At the r2SCAN level, Ag3 Ga2 Sc2 (C2/m) shows a lattice parameter a of 4.117 Å, a cell parameter along the b axis of 19.01 Å and a lattice constant c of 3.249 Å.